Calculated properties

rev-vdW-DF2//r²SCAN+rVV10 run on β-Si3N4(0001) with F and NH coverages of 6.0 and 6.0 nm⁻², etch step (*N)SiF3 + H(g) → *N• + SiHF3(g) (H• breaking the last Si-N back bond, from the Si side; once the site has reacted with 2 HF), 1.50 nm² slab model (remark: r2SCAN+rVV10 missed its lab check on barriers; a lower path may exist; semilocal DFT tends to lower or remove radicals' barriers) finished: energy barrier from the adsorbed reactants to the transition state = 0.52 eV, TS energy relative to isolated reactants = 0.45 eV, reverse barrier from the adsorbed products = 0.38 eV, largest forward energy span between any two states of the reaction profile, including desorption = 0.52 eV
r²SCAN-D4/SMD//B3LYP-D4 run on the aqueous cleavage of the Ge-Si bond of Ge(SiH3)(OH)2-SiH3 (a cluster model of SiGe) by OH⁻, 4 further explicit waters, etchant at 1 mol/L, associative path (remark: this method missed its lab check; ωB97M-V's barriers for Ge and SiGe are far above those from measured etch rates) finished: Δ‡G at 25 °C (greatest increase from the reactants or any preceding local minimum) = 78.8 kJ/mol, log10 of the reaction rate per bond in 1/s from the Eyring equation at 25 °C with 1 M etchant = -1.0
HSE06 on r²SCAN geometries run on non-crystalline In–Ga–Zn oxide with [In]:[Ga]:[Zn] = 4:1:1, O atom (bonded to 4 In; 3.99 Å from the defect) at interstitial H (charge +1; as a hydroxyl; nearest metals Zn at 2.4 Å, Ga at 2.5 Å, In at 2.6 Å, In at 2.8 Å and In at 2.9 Å) (remark: such values missed their lab check; a learned potential made the glass) finished: ¹⁷O quadrupole coupling C_Q (eQV_zz/h) = 2.24 MHz
BEEF-vdW on rev-vdW-DF2 geometries run on bare rutile TiO2(110), ordered monolayer of the carboxylic acid C19H38O2 (R-COOH → RCOO* + H*, R = octadecyl, H* on a surface anion), grafting density 3.49 molecules/nm², 2 per simulation cell (remark: this kind of calculation missed its lab check; sensitive to the slab's thickness; such changes were mostly too negative) finished: work function change upon coating (vacuum level shift, no band bending) = -1.21 eV
r²SCAN+rVV10 run on CoCp(CO)2 adsorbed on GaN(0001), with NH2 on three in four of the top Ga atoms and NH3 on the rest, molecularly adsorbed at 0.95 per nm² (remark: the slab has an unscreened polarization field) finished: minimum non-bonding separation of adsorbate O from surface H = 2.56 Å, largest change in Co-C bond length on adsorption = 0.045 Å, largest C-C bond length change, adsorbed minus free molecule = 0.025 Å
r²SCAN run on interfacial In dangling bond backed by two As and one O, with H added, in Al2O3 on In-terminated InAs(001), interface 2: InAs(001)/Al2O3, lower InAs face, cation termination, 0.5 Å into InAs (remark: one site in one model; a nearby site is lower; a lower state of another sort isn't counted; a lower structure may be missing; not checked against measurements) finished: reaction energy ΔE of passivation by atom exchange with H2 molecules, for a Fermi level in the middle of the InAs band gap (ΔE < 0 if exothermic) = 0.68 eV
r²SCAN+rVV10 run on amorphous InGaZnO4 with 6.9 OH groups/nm², Si atom (bonded to 2 H and 2 N, and to O of the surface) of intact adsorbed SiH2(NEt2)2, surface coverage 0.43 nm⁻² (remark: one small patch, and a learned potential made the glass; the surface is metastable, as it has a lower form; at best metastable, as a reacted form is lower; a bond of the surface opens) finished: length of the shortest silicon–hydrogen bond = 1.52 Å, longest Si–H bond = 1.53 Å, length of the shortest silicon–nitrogen bond = 1.74 Å, longest Si–N bond = 1.99 Å, Si–O bond length to the surface = 1.71 Å, height h above the top non-H atom of the adsorbate-free slab = 1.1 Å
PBEsol at r²SCAN's lattice run on zinc-blende SiGe (space group F-43m), B on Ge's site next to a vacancy of Si, an ordered alloy, charge 0, C3v symmetry, local vibrational mode: the 3rd highest of 3, 2-fold degenerate, in a phonon gap (remark: its lab check passed, but had no case like this; may depend on the cell's size and k-points) finished: harmonic vibrational frequency = 265 cm-1